Crystal	Case	Functional	Remark	Result
5-layer stack of BN in Ab Ca Ab Ca Ab stacking	stacking notation starts at the bottom, capitals mark anions	r²SCAN+rVV10	not checked against measurements	V_2 − V_1 (mean electrostatic potential at each layer's atoms, layers numbered from the bottom) -90.2 mV; areal density of electrons transferred upward from layer 1 to layer 2 2.98 ×10¹² cm⁻²; V_3 − V_2 (mean electrostatic potential at each layer's atoms, layers numbered from the bottom) 118.1 mV; areal density of electrons transferred upward from layer 2 to layer 3 -3.28 ×10¹² cm⁻²; V_4 − V_3 (mean electrostatic potential at each layer's atoms, layers numbered from the bottom) -118.1 mV; areal density of electrons transferred upward from layer 3 to layer 4 3.28 ×10¹² cm⁻²
5-layer stack of H-MoTe2 in AbA BcB CaC AbA BcB stacking	stacking notation starts at the bottom, capitals mark anions	rev-vdW-DF2 with spin-orbit coupling	not checked against measurements	V_2 − V_1 (mean electrostatic potential at each layer's atoms, layers numbered from the bottom) -49.5 mV; V_3 − V_2 (mean electrostatic potential at each layer's atoms, layers numbered from the bottom) -59.5 mV; V_4 − V_3 (mean electrostatic potential at each layer's atoms, layers numbered from the bottom) -59.5 mV; V_5 − V_4 (mean electrostatic potential at each layer's atoms, layers numbered from the bottom) -65.6 mV